Simulation summary

LDA gives a neutral P-on-Sn antisite in NaSnP [P63mc] (24-atom cell) (remark: doubtful) a net spin magnetic moment per cell of 0.001 μB and a maximum spin magnetic moment on a single atom of 0.000 μB. revPBE predicts that FeRu [P4/mmm, tetragonal] has a calculated bandgap of 0.0 eV. PBEsol predicts that K₂ZnCdO₃ [P2₁, monoclinic] has a mean atomic volume of 16 Å³/atom. PBE gives Zr₂GeSi₃N₈ [Pm, monoclinic] (remark: doubtful) a mh* (harmonic average over directions) of 1.556 m0. PBEsol gives Fe₈CoNi₇ [P2/m, monoclinic] a DOS within ~0.4 eV of EF of 0.892 states/eV per atom, a spin polarization near EF of -22.18 % and a maximum spin magnetic moment on a single atom of 2.534 μB. optB86b-vdW gives HfZrV₄H₈ [I4̄, tetragonal] a mean atomic volume of 8 Å³/atom. PBEsol gives a (100) slab of PdNi₅ (roughly 8 Å in thickness, corresponding to a {110} face of the cubic parent) a net magnetic moment μ of 0.6 μB per atom. PBE0 gives a neutral As interstitial in Ga2AsSb [P3m1] (36-atom cell) (remark: doubtful: the k-mesh, or the interpolation on it, may be too coarse) a net spin magnetic moment per cell of 1 μB and a maximum spin magnetic moment on a single atom of 0.147 μB.